Simulation summary

- InMoO3 (space group No. 129): r2SCAN net magnetic moment μ 0.00 μB/atom
- AlTa3N6 (space group No. 148): r2SCAN net magnetic moment μ 0.00 μB/atom
- Ta3Mo3ReOs (space group Ia-3): r2SCAN net magnetic moment μ 0.00 μB/atom
- Nb4GaC3 (space group No. 194): r2SCAN net magnetic moment μ 0.00 μB/atom